## wurtzite ZnO with Ca on 25% of the cation sites, (0001) film at +3% biaxial strain, one quasi-random Zn36Ca12O48 cell, lowest unconstrained path found for polarization reversal in 48 formula units
DFT-r2SCAN results
remark: not checked against measurements
energy barrier to polarisation reversal, ΔE<sub>b</sub>: 28.5 meV per formula unit

## Zn-Zr co-doped wurtzite AlN with 16.7% Zn and 16.7% Zr on the cation sites, (0001)-oriented film at 0% epitaxial strain, biaxial, one Al<sub>32</sub>Zn<sub>8</sub>Zr<sub>8</sub>N<sub>48</sub> special quasirandom structure, uniform switching through the hexagonal layered (h-BN-type) phase
r2SCAN+rVV10 results
remark: not checked against measurements
energy barrier to polarisation reversal, ΔE<sub>b</sub>: 313.2 meV per formula unit
E<sub>reversed</sub> − E<sub>initial</sub> (dopants fixed in place): -8.1 meV per formula unit
spontaneous polarization P<sub>s</sub> (half the switched charge along c): 119.0 μC cm⁻²